[r2SCAN+rVV10] unmodified β-Ga₂O₃(010) surface, ligand transfer O* + NbF5 → O-NbF4* + F*, which hands F to a top Ga atom (originally bonded to 3 O), 1.37 nm² supercell (remark: the saddle may be that of another motion; the surface is metastable, as it has a lower form): ΔZPE of the transition state relative to the separated reactants = 0.05 eV